{"compound": "reaction SiH3N(CH3)2* → N(CH3)2* + SiH3* on Si-terminated Mo3Si(110) precovered with 3.7 N(CH3)2 per nm²", "system": "1.35 nm² of surface per periodic cell", "method": "rev-vdW-DF2", "remark": "the layer rearranges into a higher form than its reference, and a lower one may exist; the search may have missed a lower arrangement of the layer", "N-Si bond length in the transition state (breaking bond) [angstrom]": 2.75, "imaginary frequency of the transition state (magnitude, rigid slab) [cm⁻¹]": 75, "Q_ads^TS (Bader, net) [e]": -1.05, "ZPVE correction to the forward barrier height [eV]": -0.02}
{"compound": "reaction SiClN(C(CH3)(NCH3))(CH3)* → Me-amd* + SiCl* on Sc/Si-terminated ScSi(010) (axes c < a < b)", "system": "Me-amd: N,N'-dimethylacetamidinate", "method": "rev-vdW-DF2", "remark": "the barrier may be far too high, as the path may not begin at the reactant's lowest pose", "N-Si bond length in the transition state (breaking bond) [angstrom]": 2.46, "imaginary frequency of the transition state (magnitude, rigid slab) [cm⁻¹]": 157, "Q_ads^TS (Bader, net) [e]": -1.45, "ZPVE correction to the forward barrier height [eV]": 0.03}
{"compound": "the reaction SiF3N(CH3)2* → N(CH3)2* + SiF3* on Si-terminated Mo5Si3(110)", "method": "rev-vdW-DF2", "remark": "DFT didn't follow the whole path", "N-Si bond length in the transition state (breaking bond) [angstrom]": 1.81, "imaginary frequency of the transition state (magnitude, rigid slab) [cm⁻¹]": 66, "Q_ads^TS (Bader, net) [e]": -0.13, "ZPVE correction to the forward barrier height [eV]": 0.00}
{"compound": "reaction SiH3N(CH3)2* → N(CH3)2* + SiH3* on Co/Si-terminated CoSi(100) precovered with 1.9 (Cp) per nm²", "system": "1.56 nm² of surface per periodic cell", "method": "rev-vdW-DF2", "N-Si bond length in the transition state (breaking bond) [angstrom]": 2.83, "imaginary frequency of the transition state (magnitude, rigid slab) [cm⁻¹]": 224, "Q_ads^TS (Bader, net) [e]": -0.57, "ZPVE correction to the forward barrier height [eV]": -0.07}